initially bare monoclinic HfO2(-111), after adsorbing 10.7 HBr per nm² (1.31 nm² cell) was studied in r2SCAN+rVV10 (remark: a rebuilt layer, which a real surface needn't reach), where its highest occupied energy level in the top half of the slab with respect to vacuum equals -7.41 eV and its conduction band minimum of the slab's upper half relative to vacuum equals -3.81 eV.
Within HSE06//r2SCAN+rVV10, initially bare AlN(10-10), after replacing 3.2 N per nm² by 3 F each (0.93 nm² cell) is found to have a highest occupied energy level in the top half of the slab with respect to vacuum of -10.51 eV and a conduction band minimum of the slab's upper half relative to vacuum of -4.36 eV.